F-43m ScNiBi(110) grown on F-43m ScNiSb(110) was studied in r2SCAN+rVV10 with HSE06 band edges, where its VBM of ScNiBi relative to ScNiSb equals 0.20 eV and its CBM of ScNiBi relative to ScNiSb equals 0.05 eV.
P6_3/mmc Al5C3N(0001) on top of R-3m RbTmS2(0001) was studied in r2SCAN+rVV10, where its work of interfacial separation equals 0.20 J m⁻², its shortest distance across the interface equals 3.28 Å and its dipole potential step across the interface equals 1.41 eV.
the MgSTe (12.5% Te)–Ge heterointerface (substrate: Ge(110)) was studied in HSE06 + SOC (remark: this method failed a lab check: barrier for electrons), where its CBM of Ge relative to MgS0.875Te0.125 equals -0.451 eV.
Within r2SCAN+rVV10 with HSE06 band edges, MoSeS/MoTe2 bilayer (remark: this method failed a lab check: barrier for holes) is found to have a VBM of MoTe2 relative to MoSeS of 1.142 eV.
Within r2SCAN+rVV10, a Cu3Au(111)/OsO2(110) stack is found to have a work of separation (WoS) of 1.74 J m⁻², an effective work of adhesion min(W_sep, 2γ_metal) of 1.74 J m⁻², a wetting angle of 86 deg and a metal–substrate distance of 1.53 Å.
Fm-3m Co2MnSi(110) on top of Cmcm NiB(111) was studied in r2SCAN+rVV10, where its work of interfacial separation equals 3.68 J m⁻², its shortest distance across the interface equals 1.98 Å and its ΔΦ (Co2MnSi relative to NiB) equals -0.57 eV.
Fm-3m CaSe(100) with a Pm-3m LaPd3(100) overlayer was studied in r2SCAN+rVV10 with HSE06 band edges (remark: this method failed a lab check: a barrier's change between two metals on one substrate), where its n-type Schottky barrier equals 1.46 eV and its p-type Schottky barrier equals 1.39 eV.
YPb3 in contact with Ga2AsP(110) was studied in r2SCAN with HSE06 band edges (remark: this method failed its lab check), where its n-type Schottky barrier equals 0.93 eV and its p-type Schottky barrier equals 0.87 eV.
Within r2SCAN+rVV10 with HSE06 band edges, I4_1/a CaMoO4(001) grown on Pnma GeS(001) is found to have a VBM of CaMoO4 relative to GeS of -3.05 eV and a CBM of CaMoO4 relative to GeS of 0.08 eV.
Fm-3m SrF2(111) on top of P4_2/mnm MoO2(001) was studied in r2SCAN+rVV10 (remark: an idealized interface; this method failed its lab check), where its inverse interfacial capacitance density including ionic relaxation equals -0.4 m²/F and its added EOT (electronic + ionic response) equals -0.1 Å.
Ca(001) on LaScO3(100) (orthorhombic perovskite structure) was studied in r2SCAN+rVV10 (remark: this method failed a lab check: a work of adhesion's change between two substrates), where its work of separation (WoS) equals 1.06 J m⁻², its effective work of adhesion min(W_sep, 2γ_metal) equals 1.06 J m⁻² and its wetting angle equals 23 deg.
I-42d ZnSnAs2(100) grown on I-42d MgGeP2(001) was studied in r2SCAN+rVV10 with dielectric-dependent hybrid r2SCAN band edges (remark: not checked against measurements), where its VBM of ZnSnAs2 relative to MgGeP2 equals 0.88 eV and its CBM of ZnSnAs2 relative to MgGeP2 equals -0.76 eV.